Simulation summary

HSE06 predicts that Mg on the In site (site 2 of 2) in ordered In0.25Ga0.75As0.125Sb0.875 (P1, No. 1) (on 1 of 6 sublattice sites) has a substitutional energy of 0.07 eV.

PBEsol+DMFT predicts that TiWMoAl (F-43m) has a largest local d moment surviving at long times in the paramagnet of 0.211 μ_B, a maximum short-time (τ = 0) d-shell moment of 1.649 μ_B and a quasiparticle mass enhancement factor m*/mb of 1.119.

PBEsol gives C on the B site (6-fold site) in orthorhombic FeB4 (on 1 of 32 sublattice sites) a D(E) averaged from about 0.4 eV below to about 0.4 eV above EF of 0.309 states/eV per atom.

r2SCAN+SOC predicts that a neutral Sn vacancy (next to 12 Pd) in Pd7Au6Sn3 (P4/mmm) (32-atom cell) has a D(E) averaged from about 0.4 eV below to about 0.4 eV above EF of 0.400 states/eV per atom.

r²SCAN predicts that a free-standing 2D crystal of CrSeI (Pmmn, No. 59) (1-layer slab) has an E_vac − E_CBM of 5.41 eV.

SG4 gives a free-standing 2D crystal of TeSe2 an E_vac − E_CBM of 5.03 eV.

PET-MAD-S 1.6 (machine-learned potential) gives neutral H at an interstitial site in Au4Cu (C2/m, No. 12) (Au-rich environment, 30 atoms per supercell) (remark: doubtful: it relaxed to a cell whose proportions differ from the given one's by over 8%) a formation energy of 0.79 eV.

r²SCAN gives a (100) thin film of AuIn3 (approximately 10 Å thick, with Cu on the outermost In sites) a calculated band gap of 0.00 eV.